wurtzite AlN (P63mc), Ca on Al's site next to interstitial H, charge +1, spin 1/2, about C1 symmetry, nucleus: N with 3 Al at 1.90 to 1.94 Å and 1 Ca at 2.24 Å, with the most spin
functional: r²SCAN on HSE06 geometries
¹⁴N nuclear quadrupole coupling constant: 4.76 MHz
net spin within the atom's Voronoi cell: 0.698 electrons

wurtzite GaN (P63mc), As on N's site next to Sc on Ga's site, charge +2, spin 1, about Cs symmetry, nucleus: N with 4 Ga at 1.91 to 1.97 Å, 3.23 Å from the atom with the most spin, mean of 4 alike
functional: r²SCAN on HSE06 geometries
¹⁴N nuclear quadrupole coupling constant: -0.43 MHz
net spin within the atom's Voronoi cell: 0.098 electrons

beta-silicon nitride (P63/m, No. 176), (B_{Si} + Ge_{Si}) complex, charge 0, spin 1/2, about Cs symmetry, nucleus: N with 1 B at 1.58 Å and 2 Si at 1.73 Å, 2.59 Å from the atom with the most spin, mean of 2 alike
functional: r²SCAN on HSE06 geometries
¹⁴N nuclear quadrupole coupling constant: -2.44 MHz
net spin within the atom's Voronoi cell: 0.033 electrons

rutile stannic oxide, (N_{O} + Zn_{Sn}) complex, charge 0, spin 1/2, about C1 symmetry, nucleus: N with 1 O at 1.34 Å and 2 Sn at 2.16 to 2.17 Å, part of the defect and with the most spin
functional: PBEsol on HSE06 geometries
remark: the sign means little, as η is near 1
¹⁴N nuclear quadrupole coupling constant: 3.98 MHz